DFT (PBEsol) gives cristobalite-like GeSe2 (space group #122) an elastic constant C33 of 35.29 GPa, an elastic constant C44 of 21.09 GPa, a Poisson's ratio (Hill average) of 0.245, a longitudinal speed of sound in a polycrystal of 2.639 km/s, a transverse speed of sound in a polycrystal of 1.534 km/s and an elastic Debye temperature of 169.2 K.
HSE06 hybrid DFT gives ZnTe (space group #62) (at 1 GPa) a theoretical smallest direct gap of 2.396 eV. In the lab, ZnTe (zincblende, F-43m) at ambient pressure shows a band gap of 2.28 eV (300 K).
r2SCAN meta-GGA gives K3AuS2 (space group #155) a lowest optical phonon at the zone centre (negative if imaginary) of -31.87 cm⁻¹.
DFT-LDA gives Sr5Cd (space group #123) a formation energy of -0.11 eV per atom.
SevenNet-l3i5 (machine-learned potential) predicts that NbCo6Al5 (space group #65) has a lowest optical phonon at the zone centre (negative if imaginary) of 118.3 cm⁻¹.
HSE06 hybrid DFT gives Pb4SSe2Te (space group #12) (+1.5% (001) biaxial strain, out-of-plane dimension fixed) a theoretical band gap of 0.90 eV.
PET-OMat-S (machine-learned potential) predicts that Pd2Au2Al (space group #139) (remark: without LO-TO splitting) has a highest zone-center phonon frequency of 298 cm⁻¹.
r²SCAN+D3(BJ) gives C9H14Cl6N2O4 (space group #4) (remark: doubtful) a hole mass (harmonic mean over directions) of 7.818 m_e.
r2SCAN meta-GGA predicts that Ru5Pt4 (space group I4/mmm) (+3% uniaxial strain along [110]) has a density of states within about 0.2 eV of the Fermi level of 0.861 states/eV per atom, an energy relative to the unstrained cell of 14.08 meV/atom and a uniaxial stress, positive in tension of 10.50 GPa.
DFT (PBEsol) gives MnPt9Au2 (space group #123) (+1.5% (100) biaxial strain, out-of-plane dimension fixed) a mean distance to the nearest neighbour of 2.764 Å, a shortest distance from Mn to its first shell of neighbours of 2.735 Å and a longest distance from Mn to its first shell of neighbours of 2.791 Å.
vdW-DF gives Ti3GaC (space group Pm-3m) (+1.5% biaxial strain in the (001) plane) a density of states within about 0.2 eV of the Fermi level of 0.723 states/eV per atom, an energy relative to the unstrained cell of 6.728 meV/atom and a mean in-plane stress, positive in tension of 4.642 GPa.
HSE06 hybrid DFT predicts that Mg3SnSe2Te2 (space group P4/mmm) has a theoretical band gap of 0.00 eV.